Computed values

N_O in low-density a-InGaZnO₄ (4.75 g/cm³), in place of an O atom that had two Ga neighbors at 1.83 and 1.85 Å and one Zn neighbor at 1.90 Å | DFT-r2SCAN (remark: a learned potential made the glass; not checked against measurements, and a related check on crystals missed; a single hole may be bound too weakly; one site in one model; includes a lasting rearrangement of the glass) | (+1/0) CTL below the CBM: 1.29 eV | (+1/0) CTL above the VBM: 0.21 eV
α-quartz silicon(IV) oxide, boron replacing silicon complexed with an oxygen vacancy, charge 0, spin 1/2, about C1 symmetry, nucleus: O with 2 Si at 1.61 to 1.63 Å, 1.63 Å from the atom with the most spin | DD-PBE0 on HSE06 geometries | a_iso(¹⁷O): -52.5 MHz | A_dip(¹⁷O) (A∥ = A_iso + 2A_dip): -12.5 MHz | ¹⁷O nuclear quadrupole coupling e²Qq/h: -5.31 MHz | N↑ − N↓ in the atom's Voronoi cell: 0.073 electrons